First-principles data

Formula & Symmetry & Case & Functional & Remark & ²⁷Al principal hyperfine constant A_ii (smallest in magnitude) [MHz] & Aluminum-27 A-tensor principal value ranked second by magnitude [MHz] & Largest-magnitude principal component of A(²⁷Al) [MHz] \\
\hline
wurtzite AlN & P6₃mc & Al-on-N antisite defect, charge 0, spin 1, about C3v symmetry, nucleus: Al with 3 N at 1.90 Å and 1 Al at 2.29 Å, 2.29 Å from the atom with the most spin & HSE06 & the isotropic part lacks core polarization & -18.3 & -18.3 & -21.2 \\
sapphire (Al₂O₃) & - & Cl-on-O substitution paired with a missing O atom, charge 0, spin 1/2, about C1 symmetry, nucleus: Al with 5 O at 1.86 to 2.05 Å, 2.43 Å from the atom with the most spin & HSE06 & the isotropic part lacks core polarization & 516 & 517 & 584 \\